Simulation summary

| Formula | Space group | Case | Theory | Remark | Result |
|---|---|---|---|---|---|
| bare Si(100), with buckled dimers (p(2×2)) | - | Al atom (bonded to 3 N, and to Si of the surface) of intact adsorbed Al(NMe2)3, coverage 0.85 per nm² | r²SCAN on r²SCAN+rVV10 geometries | - | atoms-in-molecules (AIM) charge on Al in the ground state 2.26 e; final-state Bader charge of Al, including the core-hole charge 1.71 e; change in adsorbate Bader electron population from the ground state to the core-hole state (overestimates electron transfer) 1.10 |
| reaction Rh(acac)3* → Rh(CH3C(O)CHC(CH2)O)(acac)2* + H* on Rh(111) precovered with 5.1 O per nm² | - | 1.57 nm² cell, acac: acetylacetonate | rev-vdW-DF2 | - | C–H distance in the transition state, breaking bond 1.42 Å; rigid-slab imaginary frequency at the first-order saddle point, given as a positive number 711 cm^-1; Q_ads^TS (Bader, net) -0.34 e; ΔE_ZPE‡ for the forward reaction -0.14 eV |
| bare CoSi2(111), ending in a Si-Co-Si trilayer | - | surface Si atom (bonded to 3 Co and 2 Si, and to Cl and Ta of the adsorbate; level with the adsorbate-free surface's top heavy atom) beside reacted TaCl5 (split into Cl3Ta (on Co and Si), Cl (on Si) and Cl (on Co and Si)), coverage 0.91 per nm² | PBEsol ΔSCF on r²SCAN+rVV10 geometries | its lab check passed, but had no case like this; other products may be lower | EB(Si 2p3/2) (EF = 0, calibrated to one experimental line) 99.79 eV; Si 2p3/2 core-level shift with respect to the substrate line 0.21 eV |
| chlorine adatom on a clean nickel (100) surface | - | adsorbate density 1.04 nm^-2 | r²SCAN+rVV10 | - | Q_Bader(adsorbate), net -0.55 e; Δφ upon adsorption -0.06 eV; unsigned net spin moment of the adsorbate by Hirshfeld population analysis 0.08 Bohr magnetons |
| α-quartz SiO2(0001) with 9.7 × 10¹⁴ F atoms/cm² | - | etch step (*O)SiF3 + HF(g) + HF(g) → *OH + HF(g) + SiF4(g) (HF breaking the last Si-O back bond, with a second HF as the proton's relay; once the site has reacted with 1 HF), periodic slab with a lateral area of 1.44 nm² | r²SCAN+rVV10 | a lower adsorbed state, with the proton already passed, may exist; the saddle covers only a later part of the step | zero-point contribution to the activation barrier measured from the adsorbed reactant 0.01 eV |
| anion-substituted WZ GaN ([As] = 8.33% of anions) | - | supercell of Ga48N44As4, σij = 0 for all components | HSE06 on r²SCAN+rVV10 geometries | this method missed its lab check | computed band-gap energy (counting any defect levels) 2.48 eV |
| pristine Ru(0001) | - | reaction Hf(NMe2)4 → Hf(NMe2)3* + NMe2* (Hf(NMe2)4 = tetrakis(dimethylamido)hafnium) at a full inhibitor layer of 1,2,4-triazole (bound by triazole → C2H3N3*; 3.8 per nm²), less one molecule per cell,, lateral cell area: 1.57 nm² | r²SCAN+rVV10 | not checked against measurements; the inhibitors move aside, over an unknown barrier; the top may be a constrained point on the way into the layer | energy of the transition state with respect to the separated reactants -0.95 eV; change in transition-state energy on inhibition, inhibited minus uninhibited, most favourable site on each surface 2.25 eV |
| NH2/NH-terminated amorphous Si3N4 (4.3 NH2/nm², 4.3 NH/nm²) | - | reaction [C2F3O2]* + Ru(tmm)(CO)3 → [C2F3O2]Ru(tmm)(CO)2* + CO (Ru(tmm)(CO)3 = tricarbonyl(trimethylenemethane)ruthenium) at a full inhibitor layer of CF3COOH (bound by CF3COOH + NH2* → C2O2F3* + NH3; 3.4 per nm²), lateral cell area: 1.16 nm² | optB88-vdW//r²SCAN+rVV10 | not checked against measurements; an unconfirmed saddle; its edge-sharing tetrahedra may be unusually reactive; one patch of a glass that a learned potential made; the slab has a lower form | energy of the transition state with respect to the separated reactants 0.97 eV; activation energy Ea referenced to the adsorbed state 1.71 eV |
| β-gallium oxide | - | As atom occupying an O lattice site, charge +2, spin 1/2, on the O site with 3 Ga at a mean 1.91 Å, about C1 symmetry, nucleus: Ga with 3 O at 1.80 to 1.84 Å and 1 As at 2.31 Å, 2.31 Å from the atom with the most spin | DD-PBE0 on HSE06 geometries | this charge is never the stable one; the isotropic part lacks core polarization | isotropic hf interaction constant a of ⁶⁹Ga -52.2 MHz; Ga-69 dipolar hyperfine constant A_dip (A∥ = A_iso + 2A_dip) 1.68 MHz |
| gaseous GaMe2(StBu) | - | name: (tert-butanethiolato)dimethylgallium | ωB97X-D3(BJ) | - | distance between the central Ga atom and a coordinating C atom 1.966 Å; R_Ga–S 2.194 Å; angle subtended at Ga by two C atoms 122 deg; smallest C–Ga–S bond angle 112 deg; max. bond angle C-Ga-S 125 deg |
| Mo–ring bond cleavage in adsorbed Mo(cyclo[CCHCHCHCH]) on Mo(111), giving Mo* and cyclo[CCHCHCHCH]* | - | - | harmonic transition-state theory on rev-vdW-DF2 | this method missed its lab check on barriers; the saddle has no imaginary mode on a rigid slab | log10 kf(200 °C) in s⁻¹ 4.9; log10 kf(300 °C) in s⁻¹ 6.3; log10 kf(400 °C) in s⁻¹ 7.2; common logarithm of the rate constant of the back reaction in s⁻¹ per site, at 300 °C and unit coverages 8.2 |
| 3C-silicon carbide | F-43m | N atom occupying a C lattice site complexed with a vacant C site, most favourable atomic arrangement for each defect charge | DD-r²SCAN | not checked against measurements | relaxation volume in charge state -1 with the Fermi level at the valence band maximum -1.4 Å³; relaxation volume of the defect with charge -1, electron chemical potential at the CBM -1.1 Å³; biaxial strain coefficient of the defect formation energy ((001) plane, tensile positive), lowest value over all orientations, charge state -1, Fermi energy at the valence-band edge -39 meV/%; maximum dE_f/dε over defect orientations for biaxial tensile strain in the (001) plane, q = -1, EF at the VBM 61 meV/%; lowest slope of formation energy vs. tensile strain among defect orientations, uniaxial stress along [110], charge -1, Fermi level at the valence band maximum -109 meV/%; formation energy change per unit tensile strain under [110] uniaxial stress, highest value over orientations, q = -1, EF at the valence band maximum 174 meV/% |
| second transition state in the aqueous cleavage of the Si-Si bond of Si(OH)3-SiH3 (a cluster model of silicon) by NH2O⁻ | - | 3 further explicit waters, etchant at 1 mol/L, associative path; at this point: Si-Si breaks | ωB97M-V/SMD//B3LYP-D4 | - | Wiberg bond index of the Si–Si bond to the leaving group 0.33; central Si atomic charge (IAO) 1.79 e; net atomic charge of the leaving Si from IAO population analysis -0.21 e |
| gallium nitride | - | vacant Ga site complexed with the H interstitial, defect charge of -2 | r²SCAN | - | Bader charge on a single N atom at 1.5 Å from the defect centre -1.55 e; mean Bader charge on 3 N atoms at 2.3 Å from the defect centre -1.59 e; mean Bader charge on 3 Ga atoms at 2.8 Å from the defect centre 1.62 e; Bader charge on a single Ga atom at 3.1 Å from the defect centre 1.60 e; Bader charge on a single N atom at 3.1 Å from the defect centre -1.61 e; mean Bader charge on 3 Ga atoms at 3.2 Å from the defect centre 1.60 e |
| amorphous phase of In-Ga-Zn-O with 4:2:3 cation stoichiometry | - | O atom (bonded to 2 Ga and 2 Zn; to 1 In, 2 Ga and 1 Zn without the defect; 2.23 Å from the defect) at interstitial H (charge -1; as a hydroxyl; nearest metals Ga at 2.3 Å, Zn at 2.5 Å, Zn at 2.5 Å, Zn at 2.5 Å and Ga at 2.6 Å) | r²SCAN | not checked against measurements; a learned potential made the glass; it may ionize in a larger cell; metals trap two of the electrons, and in HSE06 such forms are almost never as stable as charge +1; without the cell's charged background, about 0.2 eV higher per unit of positive charge; with the core hole its sign may differ | initial-state O 1s core-level binding energy shift relative to the O average in the defect-free film -0.21 eV; initial-state O 1s core-level binding energy shift relative to the same atom in the defect-free structure -0.28 eV |
| InGaZnO4 (amorphous, quench rate = 270 K/ps) | - | O atom (bonded to 2 In and 1 Zn; to 3 In and 2 Zn without the defect; 3.19 Å from the defect) at an O vacancy (charge +2; the missing O was bonded to 3 In and 1 Zn; nearest metals In at 1.8 Å, Zn at 2.2 Å, In at 2.4 Å, In at 2.6 Å and Zn at 3.3 Å) | r²SCAN | not checked against measurements; a learned potential made the glass; includes a lasting rearrangement of the glass; without the cell's charged background, about 0.2 eV higher per unit of positive charge; with the core hole its sign may differ | initial-state O 1s core-level binding energy shift relative to the O average in the defect-free film -0.69 eV; initial-state O 1s core-level binding energy shift relative to the same atom in the defect-free structure -0.43 eV |
| bare wurtzite ZnO(10-10) | - | top Zn atom (originally bonded to 3 O) carrying 2 OCH3 (the surface has 2 H on its O atoms), 1.34 nm² cell | r²SCAN+rVV10 | - | Bader net atomic charge (NAC) of Zn 1.32 e; total Bader charge of the ligands -1.31 e; Zn atom outward displacement 0.37 Å; shortest surface bond of the Zn atom 1.95 Å; residual coordination number of the Zn atom to the surface 2 |
| bixbyite In2O3 | Ia-3 | Mn on In's site, in its lowest form at each charge | HSE | the supercell may bias an open shell's anisotropy; not checked against measurements | sensitivity of the defect formation energy to biaxial tensile strain in the (001) plane, charge state +1, electron chemical potential at the VBM 117 meV/%; lowest slope of formation energy vs. tensile strain among defect orientations, uniaxial stress along [110], charge +1, Fermi level at the valence band maximum 23 meV/%; formation energy change per unit tensile strain under [110] uniaxial stress, highest value over orientations, q = +1, EF at the valence band maximum 56 meV/% |
| amorphous phase of In-Ga-Zn-O with 1:3:6 cation stoichiometry | - | O atom (neighbours Ga at 1.90 Å (which has 4 O), Zn at 1.92 Å (4 O), Zn at 2.03 Å (4 O), Zn at 2.09 Å (5 O)), quenched sample no. 3, free of defects, convolved with a 1 eV broadening function, energies calibrated on the observed peak of ZnO | r²SCAN with a full core hole | not checked against measurements; a learned potential made the glass | O K-edge absorption cross section at the 1st of 2 peaks 1.06 Mb; cross section at the 2nd of 2 maxima in the O K-edge NEXAFS 0.86 Mb |
| silicon (space group Fd-3m) with a substitutional indium concentration of 1.5×10²¹ atoms/cm³ (3.12 at.%) | - | neutral dopants in a periodic supercell, undoped r2SCAN lattice parameters, without SOC | HSE06 on r²SCAN geometries | not checked against measurements | valence band maximum relative to the Fermi level in the undoped crystal with the same hole density and a uniform neutralising background 0.397 eV |
| the gas-phase dissociation CF4 → CF3 + F | - | - | r²SCAN-D4//ωB97X-D3(BJ) | not checked against measurements | energy required to break the bond at T = 0 K 5.39 eV |
| the reaction Ti(CH3CH(CH3)O)2(NH)* → Ti(CH3CH(CH3)O)(NH)* + CH3CH(CH3)O* on N/Ti-terminated TiN(100) | - | - | rev-vdW-DF2 | this method missed its lab check | intrinsic activation energy of the surface step, from the adsorbed reactant 1.70 eV |
| gaseous HfH3Cl | - | name: chlorotrihydridohafnium | binary-encounter-Bethe (BEB) theory on Hartree-Fock orbitals with an ωB97M-V threshold | not checked against measurements; Hartree-Fock's electronic state may differ from DFT's | total cross section for ionization by electron impact at 12 eV 0.222 Å²; total cross section for ionization by electron impact at 15 eV 1.51 Å²; total cross section for ionization by electron impact at 20 eV 3.99 Å²; total cross section for ionization by electron impact at 30 eV 6.80 Å²; total cross section for ionization by electron impact at 50 eV 8.61 Å²; total cross section for ionization by electron impact at 70 eV 8.81 Å² |
| monoclinic (P21/c) HfO2 with Ti on 6.25% of the cation sites | - | clamped to the polar phase's (111) plane at -2% biaxial strain, in its own lowest orientation, one quasi-random Hf30Ti2O64 cell | LDA | not checked against measurements; the monoclinic phase is strongly distorted | pseudocubic lattice parameter, shortest axis 4.963 Å; intermediate pseudocubic lattice parameter 5.082 Å; largest of the three pseudocubic cell lengths 5.281 Å |